Calculated properties

L12 tantalum trialuminide by DFT (PBEsol) (remark: doubtful: it includes the strain energy of another functional's geometry) → energy of formation -0.15 eV per atom [experimental value: TaAl3 (I4/mmm): formation enthalpy = -95.3 kJ/mol (298 K, Knudsen effusion mass spectrometry)]
SnBa$_2$S$_4$ (Ama2, no. 40) by PET-MAD-S 1.6 (machine-learned potential) → lowest optical phonon at the zone centre (negative if imaginary) 40.93 cm⁻¹
HfPbTe2Se2, sheet, on the lattice of HfSnTe2Se2 by hybrid DFT (HSE06) → theoretical band gap 0.00 eV
TaNb3Co8 (P-4m2), -1% biaxial strain in the (001) plane by DFT (LDA) → lattice constant a 4.612 Å, lattice constant c 6.653 Å, density 10.93 g/cm³, mean distance to the nearest neighbour 2.436 Å, shortest distance from Ta to its first shell of neighbours 2.706 Å, longest distance from Ta to its first shell of neighbours 2.849 Å
Al4P3As (R3m), +4.5% shear strain between [1-100] and [0001] by DFT (PBE) → mean electron mass 0.33 electron masses
B1 silicon carbide by MS2 (remark: doubtful: it includes the strain energy of another functional's geometry) → energy of formation 0.54 eV per atom [experimental value: SiC (cubic, beta, F-43m): formation enthalpy = -65.3 kJ/mol (298.15 K)]
ordered In$_{0.25}$Ga$_{0.25}$Al$_{0.5}$Sb (P$\bar{4}$m2, no. 115) by HSE06@PBE → theoretical smallest direct gap 0.920 eV
NiCoGeSi (P2$_1$, no. 4) by PET-OMat-S (machine-learned potential) → volume 11.9 Å³ per atom
C2Si3 (Cm), -3.6% uniaxial strain along [100] by Tersoff (force field) → volume 11.8 Å³ per atom
monoclinic copper germanium sulfide, +2% (001) biaxial strain, out-of-plane dimension fixed by DFT (PBEsol) → energy relative to the unstrained cell 8.294 meV/atom, mean in-plane stress, positive in tension 3.745 GPa
Mg$_2$SrN$_2$ (P4mm, no. 99), uniaxial strain ∥ [100]: -1.5% by WC → hole mass (harmonic mean over directions) 1.118 m_e
beta1-trinickel silicide, +3.6% (111) biaxial strain, out-of-plane dimension fixed by PET-OMat-S (machine-learned potential) → lowest optical phonon at the zone centre (negative if imaginary) 146.2 cm⁻¹
PbFe2SnO6 (P4/mmm) by DFT (PBE) → volume 11.5 Å³ per atom
Zn$_6$SeTe$_5$ (P3m1, no. 156) by HSE06@PBE → theoretical band gap 1.60 eV
TiGeSi (F222, no. 22), uniaxial strain ∥ [001]: -1.5% by DFT (PBE) → volume 15.0 Å³ per atom
fcc cobalt by DFT (r2SCAN) → net moment 1.86 μB per atom [experimental value: saturation moment per atom = 1.7 μB (fcc, bulk phase value)]